Task: estimate the DFT (LDA) result for palladium-site calcium in delta-Pd₂Al₃ (space group P3̄m1) (1 out of 18) (remark: doubtful: it includes the strain energy of another functional's geometry).
Answer: energy of substitution 3.74 eV

Q: What does SevenNet-l3i5 (machine-learned potential) give for Co2PdNi6 (space group C2/m)?
A: The formation enthalpy is 0.04 eV per atom.

Task: estimate the DFT-HSE06 result for a neutral vacancy on the silver sublattice (next to 2 Ag, 3 Al and 7 Zn) in Ag₃Zn₄Al₂ (space group C2/m) (36-atom supercell, elemental reference states) (remark: doubtful: it includes the strain energy of another functional's geometry).
Answer: defect formation enthalpy ΔH_f 0.45 eV

Q: What does r2SCAN+SOC give for a neutral vacancy on the yttrium sublattice in YHfPt₆ (space group P4/mmm) (32-atom supercell, elemental reference states) (remark: doubtful: it includes the strain energy of another functional's geometry)?
A: The defect formation enthalpy ΔH_f is 5.62 eV.

Q: What does mBEEF give for the (112̄0) CaPdZnGa surface (space group R3m) (8.7 Å thick layer) (remark: doubtful: it includes the strain energy of another functional's geometry)?
A: The surface energy is 1.02 J m-2.

Task: estimate the DFT-r2SCAN result for rubidium-site potassium (site 2 of 2) in CsRb₄Br₅ (space group Immm) (1 out of 12).
Answer: length of lattice vector a 4.930 Å, unit-cell parameter b 7.005 Å, unit-cell parameter c 24.73 Å, mean distance between the dopant and its 6 nearest neighbours 3.410 Å and relative change in mean atomic volume -0.795 %

Task: estimate the r2SCAN+SOC result for the (100) AgNbSe₃ surface (space group Cmcm) (5.2 Å thick layer).
Answer: near-Fermi-level density of states (DOS, window half-width ≈ 0.2 eV) 0.507 states/eV per atom

Task: estimate the DFT-r2SCAN result for the (010) ZrPtGe surface (space group Pnma) (5.9 Å thick layer).
Answer: surface energy 2.12 J m-2

Task: estimate the DFT-HSE06 result for the (11-20) surface of ZrMo2SiC4 (space group P3m1) (8.5 Å film).
Answer: work function φ 3.92 eV

Q: What does DFT-HSE06 give for SrCu₂As₂ (space group P4/nmm)?
A: The near-Fermi-level density of states (DOS, window half-width ≈ 0.2 eV) is 0.281 states/eV per atom.

Task: estimate the DFT-r2SCAN result for Ag₆BiSbS₄Se₄ (space group P1).
Answer: average bond length from Bi to its 4 closest atoms 2.600 Å

Q: What does HISS give for the (010) surface of AgMnBr3 (space group C2/m) (12.2 Å film)?
A: The VBM depth below vacuum is 7.99 eV.

Q: What does HSE06+D3(BJ) give for beryllium-site gallium in Be₂Cl₃I (space group Cm) (1 out of 12)?
A: The calculated largest gap near E_F is 2.684 eV, the calculated energy separation between the highest filled and lowest empty states is 1.407 eV, the net μ_spin per cell is 1 Bohr magnetons and the maximum local spin moment is 0.324 Bohr magnetons.

Task: estimate the mBEEF result for the (100) TiPd₂Au₄ surface (space group C2/m) (13.5 Å thick layer).
Answer: work function φ 4.92 eV

Task: estimate the DFT-r2SCAN result for In substituting for Zn in Mg5ZnGa2 (space group P63/mmc) (1 in 6).
Answer: energy of substitution 0.38 eV

Q: What does MS1 give for Y₆Ga₂O (space group Fm3̄m)?
A: The cell volume per atom is 24.0 Å3/atom.

Task: estimate the DFT-r2SCAN result for sulfur-site arsenic in Cu₃SbS₄ (space group P4̄3m) (12.5% As substitution).
Answer: near-Fermi-level density of states (DOS, window half-width ≈ 0.4 eV) 0.381 states/eV per atom

Q: What does DFT-r2SCAN give for a neutral vacancy on the silicon sublattice (site 2 of 2) in SnGe₅Si₂ (space group Pm) (32-atom supercell, elemental reference states)?
A: The defect formation enthalpy ΔH_f is 1.87 eV.

Task: estimate the DFT-HSE06 result for tin-site gallium (site 2 of 2) in CaLaRu₂Sn₂ (space group P4mm) (1 out of 8).
Answer: near-Fermi-level density of states (DOS, window half-width ≈ 0.4 eV) 0.374 states/eV per atom

Q: What does DFT-HSE06 give for Fe substituting for W in VWGeSi3 (space group Amm2) (1 in 6)?
A: The near-Fermi-level density of states (DOS, window half-width ≈ 0.4 eV) is 0.245 states/eV per atom.

Task: estimate the r2SCAN+SOC result for the (100) BeCu₂Br₄ surface (space group I4̄2m) (8.4 Å thick layer).
Answer: calculated direct band gap 2.714 eV

Task: estimate the DFT-r2SCAN result for Pt₆Al₈Si (space group R3̄).
Answer: cell volume per atom 15.8 Å3/atom

Task: estimate the DFT-PBEsol result for tungsten-site hafnium in C14 Fe₂W (25% Hf substitution) (remark: doubtful).
Answer: net μ_spin per cell 3.062 Bohr magnetons and maximum local spin moment 0.954 Bohr magnetons

Q: What does DFT-HSE06 give for the (11-20) surface of Ti2InS (space group R3m) (6.7 Å film)?
A: The calculated energy gap is 0.00 eV.

Task: estimate the DFT (LDA) result for NiAs-type titanium monosulfide.
Answer: near-Fermi-level density of states (DOS, window half-width ≈ 0.4 eV) 0.646 states/eV per atom

Q: What does PET-MAD-S 1.6 (machine-learned potential) give for Mg₃BeC₂ (space group Pn3̄m)?
A: The formation enthalpy is 0.25 eV per atom.

Q: What does r2SCAN+rVV10 give for La₆Pd₁₂PtZn₄ (space group Amm2) (dopant pair: middle) (remark: doubtful: it includes the strain energy of another functional's geometry)?
A: The defect–defect interaction energy (negative if attractive) is 0.596 eV.

Task: estimate the HSEsol result for a neutral silver-on-gold antisite in Au₂Ag₇InSn₂ (space group Amm2) (supercell size: 36 atoms).
Answer: near-Fermi-level density of states (DOS, window half-width ≈ 0.4 eV) 0.273 states/eV per atom

Q: What does DFT-HSE06 give for a neutral vacancy on the indium sublattice (5-fold site) in In₅AlAs₃Sb₃ (space group Amm2) (24-atom supercell, elemental reference states) (remark: doubtful: it includes the strain energy of another functional's geometry)?
A: The defect formation enthalpy ΔH_f is 0.49 eV.

Task: estimate the DFT-HSE06 result for KLi₂LuSb₂ (space group P3̄m1).
Answer: cell volume per atom 26.8 Å3/atom

Q: What does rVV10 give for nickel perrhenate (NiRe₂O₈) (space group P3̄m1)?
A: The calculated largest gap near E_F is 1.702 eV and the calculated energy separation between the highest filled and lowest empty states is 1.702 eV.

Task: estimate the DFT (LDA) result for a neutral vacancy on the nitrogen sublattice (site 5 of 5) in Zr₅V₂C₂N₅ (space group P1) (supercell size: 28 atoms) (remark: doubtful: the cells may differ in a second way, such as a distortion that only some of them made, so their differences needn't come from the stated change).
Answer: near-Fermi-level density of states (DOS, window half-width ≈ 0.4 eV) 0.394 states/eV per atom